Pb5 Sr1 Te6 (C2/m), (001)-plane biaxial strain: -3% | HSE06 | calculated lowest direct band-gap energy E_dir 1.400 eV | elastic strain energy 11.43 meV per atom | mean biaxial stress (tension positive) -1.856 GPa